Calculated properties

RuNiCu2Al4 [Amm2], Si substituting for Al (site 1 of 2), 1 in 16 / PBEsol / ΔE_sub: 0.42 eV
MgZrCo₄ [F-43m], aluminum-on-magnesium substitution (AlMg), sublattice concentration 1/4 / PBEsol / ΔE_sub: -0.75 eV
Cu2ZnSnSe4 [I-42m], Mn substituting for Cu, 1 in 8 / MACE-MPA-0 (machine-learned potential) / ΔE_sub: -0.14 eV
Pt₂In₃ [P-3m1], hafnium-on-indium substitution (HfIn) (6-fold site), sublattice concentration 1/18 / HSE06 (remark: doubtful: it includes the strain energy of another functional's geometry) / ΔE_sub: -0.70 eV
hexagonal MoTe₂, lanthanum-on-molybdenum substitution (LaMo), sublattice concentration 1/8 / MACE-MPA-0 (machine-learned potential) (remark: doubtful: it includes the strain energy of another functional's geometry) / ΔE_sub: 0.00 eV
A15 Nb3Sn [Pm-3n], Pd substituting for Sn, 1 in 8 / rev-vdW-DF2 (remark: doubtful: it includes the strain energy of another functional's geometry) / ΔE_sub: -0.04 eV
Al₆P₂As₃Sb [Pm], sulfur-on-phosphorus substitution (SP) (site 2 of 2), sublattice concentration 1/8 / HSE06 / ΔE_sub: 0.64 eV
D03 Fe₃Ga, zirconium-on-iron substitution (ZrFe) (next to 8 Fe), sublattice concentration 1/24 / SevenNet-l3i5 (machine-learned potential) / ΔE_sub: 0.23 eV